First-principles data

Crystal	Space group	Method	Formation energy per atom [eV per atom]	experiment
TiTaN	P31m	r2SCAN meta-GGA	-1.27	-
hexagonal LaPO4 (lanthanum orthophosphate)	#180	DFT (PBE)	-3.01	LaPO4 (monoclinic, P21/c): formation enthalpy -3.3036 eV/atom (298 K)
trigonal Y2CH2	#164	DFT (PBE)	-0.55	-
monoclinic Fe10Co2P5	#12	r2SCAN meta-GGA	-0.21	-
hexagonal CsHgCl	#194	r2SCAN meta-GGA	-1.41	-
triclinic TlAg2CuTe2	#2	r2SCAN+rVV10	-0.14	-
trigonal SnO2 (stannic oxide)	#162	r2SCANh	-1.75	SnO2 (tetragonal, P42/mnm): formation enthalpy -577.63 kJ/mol, or -1.9956 eV/atom (298 K)
CaRuO3	Cmcm	r2SCAN meta-GGA	-2.07	-
tetragonal Cs2TlGdTe4	#121	r2SCAN+rVV10	-1.08	-
MoP4	C2/m	r2SCAN meta-GGA	-0.33	-
rhombohedral RbYSe2	#166	r2SCAN+rVV10	-2.04	-
orthorhombic Rb2Cu2TiSe4	#16	r2SCAN meta-GGA	-1.10	-
cubic Mn4Ni5As4	#215	r2SCAN meta-GGA	-0.33	-
tetragonal CaCdUF8	#119	r2SCAN meta-GGA	-3.62	-
CsOsF6	R-3	r2SCAN meta-GGA	-2.43	-
Ni2Be3	I4/mmm	r2SCAN meta-GGA	-0.39	-